Computed values

Crystal & Symmetry & Case & Functional & Remark & Result \\
\hline
In4Al3GaO12 & R3 & - & PBE & - & D_calc 6.005 g/cm³; average nearest-neighbor distance ⟨d_NN⟩ 1.992 angstrom; a-axis length 5.265 angstrom; c 27.71 angstrom; avg. distance from Al to its 6 NNs 1.973 angstrom; avg. distance from Ga to its 6 NNs 2.053 angstrom \\
hexagonal NbMoS4 & #187 & neutral vacancy on the Nb sublattice (V(Nb)), 24-atom cell & PBE+D3(BJ) & - & density of states within about 0.4 eV of the Fermi energy 0.280 states/eV per atom \\
SnGe2O6 & C2 & - & PBE & - & conduction-band effective mass 0.49 m_0 \\
monoclinic Pt4SiGe3 & #6 & - & WC & doubtful: it includes the strain energy of another functional's geometry & enthalpy of formation -0.55 eV per atom \\